DFT results

* 10H-SiC in P3m1, -1% uniaxial strain along [0001]: SevenNet-0 (machine-learned potential) strain energy per atom 1.271 meV/atom, uniaxial stress σ (positive in tension) -3.891 GPa
* SnSi3Ge4 in P-4m2, +0.8% uniaxial strain along [001]: PBE (remark: without LO-TO splitting) top zone-centre optical mode 380 cm⁻¹
* SnGeSiS6 in Cc, -3% biaxial strain in the (001) plane: LAK CBM effective mass 0.64 mₑ
* GeSiCSn in Pmm2: PBEsol DOS near EF (about ±0.2 eV) 0.264 states/eV per atom, average Fermi velocity 8.418 10⁵ m/s
* InAlZr4N2 in P-6m2: PET-OMAD-S (machine-learned potential) (remark: without LO-TO splitting) top zone-centre optical mode 531 cm⁻¹
* Hf2WV2C5 in R-3m: PBEsol DOS near EF (about ±0.2 eV) 0.322 states/eV per atom
* NiAl3N in Pm-3m: SevenNet-l3i5 (machine-learned potential) speed of sound (longitudinal, polycrystalline) 8.627 km/s, vt (polycrystal) 3.848 km/s, ΘD (elastic) 566.7 K
* MnMgO2 in Cm: PBE (remark: not the ground state) mean distance d_avg of the 6 nearest atoms from the O site 2.245 Å
* Zr2HfCN2 in I4mm: PBE cell volume per atom 12.3 Å3/atom
* BaSrTi2O6 in P4/mmm, +1.5% uniaxial strain along [001]: PBE ⟨ε⊥⟩ -0.365 %
* Al5ScN6 in R3: PBEsol (remark: doubtful) directional harmonic mean hole mass ⟨1/mh*⟩⁻¹ 0.755 mₑ
* CuCoTi2 in P4/mmm: PET-OMat-S (machine-learned potential) (remark: without LO-TO splitting) top zone-centre optical mode 264 cm⁻¹
* Ti2VHfO8 in Cmmm: PBEsol largest single-site spin moment (m_max) 0.863 μ_B
* PdCoSi in F-43m: PET-OMat-S (machine-learned potential) bulk modulus 168 GPa
* Ni2CaP2 in I4/mmm: PBEsol out-of-plane (c-axis) ρλ product 9.749 10⁻¹⁶ Ω m²
* Sr2CuTeO6 in I4/m, +2.4% biaxial strain in the (001) plane, other dimensions held: r2SCAN mean nearest-neighbour (NN) spacing 2.097 Å, shortest bond length from O to its first coordination sphere 1.918 Å, longest O bond length in the first coordination shell 2.033 Å
* SnGeSi2O8 in Immm: PBE (remark: doubtful: it includes the strain energy of another functional's geometry) E_f -1.97 eV per atom
* As2AlB3N6 in P3m1: r2SCAN+D3(BJ) unit-cell edge length a 2.646 Å, c 21.14 Å, theoretical density 3.798 g/cm³, mean nearest-neighbour (NN) spacing 1.755 Å, shortest bond length from B to its first coordination sphere 1.528 Å, longest B bond length in the first coordination shell 1.528 Å
* Al4Ga3P7 in R3m, R3m order with 43% unlike pairs: GFN1-xTB (tight binding) cell volume per atom 21.8 Å3/atom
* barium monoferrite (Fe2BaS4) in I4/m, +2% uniaxial strain along [100], other dimensions held: LDA theoretical band gap Eg 0.29 eV
* Co2NiSn2S2 in C2/m, -0.75% biaxial strain in the (001) plane: PBE unit-cell edge length a 9.242 Å, b 5.427 Å, c 5.442 Å, theoretical density 7.091 g/cm³, mean nearest-neighbour (NN) spacing 2.323 Å, shortest bond length from Co to its first coordination sphere 2.178 Å
* AlTi2Hf2N3 in P-3m1: PBEsol unit-cell edge length a 3.073 Å, c 23.99 Å, theoretical density 8.830 g/cm³, mean nearest-neighbour (NN) spacing 2.238 Å, shortest bond length from Ti to its first coordination sphere 2.080 Å, longest Ti bond length in the first coordination shell 2.153 Å
* Ga2InP3 in R3, at 4.5 GPa: PBE CBM effective mass 0.14 mₑ
* SnSc2CdO6 in P-6m2, at 9 GPa: r2SCAN unit-cell edge length a 3.494 Å, c 11.75 Å, theoretical density 5.573 g/cm³, mean nearest-neighbour (NN) spacing 2.016 Å, shortest bond length from Sc to its first coordination sphere 2.076 Å, longest Sc bond length in the first coordination shell 2.336 Å